Calculated properties

bare (0001) face of ruthenium, TiCl4 adsorbed on a full inhibitor layer of butanethiol (bound by BuSH → C4H9S* + ½ H2; 5.7 per nm²), less one molecule per cell,, supercell area of 1.57 nm² by optB88-vdW//r²SCAN+rVV10 (remark: not checked against measurements; it binds more strongly between the inhibitors; the adsorbed precursor is ionized, so this holds only at about one per cell) → energy change on adsorption of the intact molecule (negative if bound) -1.07 eV
bare TiN(100), (2,4-dimethylpentadienyl)(ethylcyclopentadienyl)ruthenium adsorbed on a full inhibitor layer of butanal (bound by butanal → C4H7O* + ½ H2; 5.6 per nm²), 1.78 nm² cell by rev-vdW-DF2//r²SCAN+rVV10 (remark: not checked against measurements) → energy change on adsorption of the intact molecule (negative if bound) -0.52 eV
bare (111) face of copper, (cyclopentadienyl)tris(dimethylamido)hafnium adsorbed on a full inhibitor layer of ethanethiol (bound by EtSH → C2H5S* + ½ H2; 6.1 per nm²), less one molecule per cell,, supercell area of 1.48 nm² by r²SCAN+rVV10 (remark: not checked against measurements) → energy change on adsorption of the intact molecule (negative if bound) -0.78 eV
amorphous SiO2 surface with an OH density of 4.1 nm⁻², Mo(CO)6 adsorbed on a full inhibitor layer of bis(dimethylamino)dimethylsilane (bound by SiMe2(NMe2)2 + H* → SiC4H12N* + C2H7N; 2.1 per nm²), less one molecule per cell,, supercell area of 1.45 nm² by ωB97M-V//r²SCAN+rVV10 (remark: not checked against measurements; one patch of a glass that a learned potential made; the reference layer relaxed to a lower form; the slab has a lower form) → energy change on adsorption of the intact molecule (negative if bound) -0.65 eV
bare (110) face of tungsten, MoOCl4 adsorbed on a full inhibitor layer of 3-hexyne (bound by hexyne → C6H9* + ½ H2; 3.4 per nm²), less one molecule per cell,, supercell area of 1.48 nm² by r²SCAN+rVV10 (remark: not checked against measurements) → energy change on adsorption of the intact molecule (negative if bound) -3.29 eV
amorphous Ta2O5 with 4.7 OH per nm², tetrakis(dimethylamido)hafnium adsorbed on a full inhibitor layer of acetylacetone (enol) (bound by Hacac + OH* → C5H7O2* + H2O; 3.1 per nm²), less one molecule per cell,, 1.27 nm² cell by HSE06-D3(BJ)//r²SCAN+rVV10 (remark: not checked against measurements; one patch of a glass that a learned potential made; the slab has a lower form) → energy change on adsorption of the intact molecule (negative if bound) -0.84 eV
bare amorphous HfO2, MoCl5 adsorbed on a full inhibitor layer of aniline (bound by aniline → C6H6N* + H*; 1.7 per nm²), 1.19 nm² cell by rev-vdW-DF2//r²SCAN+rVV10 (remark: not checked against measurements; includes a rearrangement of the surface; one patch of a glass that a learned potential made) → energy change on adsorption of the intact molecule (negative if bound) -2.20 eV
Si0.5Ge0.5(100)-(2×1), with one H on each dimer atom, butanethiol adsorbed, 1.22 nm² cell by HSE06-D3(BJ)//r²SCAN+rVV10 (remark: not checked against measurements; one random arrangement of the alloy) → energy change on adsorption of the intact molecule (negative if bound) -0.50 eV